First-principles data

Formula; Symmetry; System; Method; Remark; Result
MoSeTe; -; sheet, -1.5% in-plane biaxial strain; LDA; doubtful; density of states within about 0.2 eV of the Fermi level 0.199 states/eV per atom
HfFeGe; P-62m; (10-10) in-plane biaxial strain of -3%, no out-of-plane cell relaxation; rev-vdW-DF2; -; density of states within about 0.2 eV of the Fermi level 0.522 states/eV per atom
Cu2Cl3; R-3c; -; PBEsol; -; "density of states within about 0.2 eV of the Fermi level 0.758 states/eV per atom; spin polarisation near the Fermi level -55.61 %; largest spin moment on one atom 0.316 μB"
Ge3C; P3m1; -2.4% strain along the [11-20] axis, no transverse cell relaxation; GFN1-xTB (tight binding); -; "density of states within about 0.2 eV of the Fermi level 0.095 states/eV per atom; energy relative to the unstrained cell 4.901 meV/atom; uniaxial stress, positive in tension -3.618 GPa"
TiWCr2C2; P4mm; -; PBEsol; -; density of states within about 0.2 eV of the Fermi level 0.603 states/eV per atom
TaGeC2; P6_3mc; -; LDA; -; "density of states within about 0.2 eV of the Fermi level 0.295 states/eV per atom; shear modulus (Hill average) 90.16 GPa; Young's modulus (Hill average) 233.3 GPa; elastic constant C11 356.7 GPa; elastic constant C12 111.8 GPa; elastic constant C13 101.5 GPa"
Hf2TiC3; P-3m1; -; PBEsol; -; density of states within about 0.2 eV of the Fermi level 0.147 states/eV per atom
Mo2CoS4; C2/m; ε_biax = -0.75% in the (010) plane; PBE; -; "density of states within about 0.2 eV of the Fermi level 0.531 states/eV per atom; energy relative to the unstrained cell 1.559 meV/atom; mean in-plane stress, positive in tension -1.880 GPa"
VTaO4; Cmmm; ε_biax = -0.5% in the (100) plane; PBE; -; "density of states within about 0.2 eV of the Fermi level 0.504 states/eV per atom; spin polarisation near the Fermi level 92.74 %; largest spin moment on one atom 1.739 μB; energy relative to the unstrained cell 0.914 meV/atom; mean in-plane stress, positive in tension -2.415 GPa"
VTaC2; P4/mmm; -; PBE; -; "density of states within about 0.2 eV of the Fermi level 0.510 states/eV per atom; mean Fermi velocity 5.154 10⁵ m/s; shear modulus (Hill average) 217.1 GPa; Young's modulus (Hill average) 527.3 GPa; elastic constant C11 598.0 GPa; elastic constant C12 211.3 GPa"
BaMnPBi; I-4m2; at the lattice parameters of BaMnPSb; PBEsol; -; "density of states within about 0.2 eV of the Fermi level 0.599 states/eV per atom; largest spin moment on one atom 2.945 μB"
TaMo2CN2; P-6m2; -; PBEsol; -; "density of states within about 0.2 eV of the Fermi level 0.305 states/eV per atom; shear modulus (Hill average) 245.6 GPa; Young's modulus (Hill average) 604.0 GPa; elastic constant C11 681.9 GPa; elastic constant C12 195.7 GPa; elastic constant C13 187.1 GPa"
MnCoSn2; Fm-3m; ε_biax = -1.6% in the (111) plane; WC; not the ground state; "density of states within about 0.2 eV of the Fermi level 1.131 states/eV per atom; mean Fermi velocity 2.532 10⁵ m/s; spin polarisation near the Fermi level -54.87 %; largest spin moment on one atom 2.680 μB"
Ru2RhCoAl4; P4/mmm; -; PBE; doubtful; density of states within about 0.2 eV of the Fermi level 0.458 states/eV per atom
Na6GeS; P-6m2; at a pressure of 4 GPa; r2SCAN; -; density of states within about 0.2 eV of the Fermi level 0.207 states/eV per atom
Ti2CrN3; P-3m1; at the lattice parameters of Ti2MoN3; PBEsol; -; "density of states within about 0.2 eV of the Fermi level 0.523 states/eV per atom; spin polarisation near the Fermi level 18.75 %; largest spin moment on one atom 2.067 μB"